Simulation summary

Rb2SnO2 (space group P212121) by r2SCAN -> density 4.37 g/cm³, energy above competing phases -14 meV/atom, cohesive energy 3.60 eV/atom
calcium neodymium tantalum oxide (Ca2NdTaO6) (space group #7) by r2SCAN -> density 6.20 g/cm³, energy above competing phases -9 meV/atom
SmCoGa2 (space group Cmmm) by r2SCAN -> density 7.79 g/cm³, energy above competing phases 69 meV/atom, states at Fermi level 0.53 per eV per atom
Ag3TeSe4 (space group Cmmm) by PBEsol -> density 7.50 g/cm³, energy above competing phases 14 meV/atom, states at Fermi level 0.47 per eV per atom
Ti4CO5 (space group #5) by r2SCAN -> density 4.47 g/cm³, energy above competing phases 140 meV/atom, cohesive energy 6.72 eV/atom, states at Fermi level 0.38 per eV per atom
InSbSe4 (space group #10) by r2SCAN+rVV10 -> density 5.88 g/cm³, energy above competing phases 67 meV/atom, cohesive energy 3.05 eV/atom, states at Fermi level 0.10 per eV per atom
Cu2CoO4 (space group Fd-3m) by r2SCAN+U -> density 5.90 g/cm³, energy above competing phases 81 meV/atom, states at Fermi level 0.03 per eV per atom
hafnium titanium carbide (Hf4TiC5) (space group #166) by r2SCAN -> density 11.34 g/cm³, energy above competing phases 29 meV/atom, cohesive energy 7.86 eV/atom, states at Fermi level 0.12 per eV per atom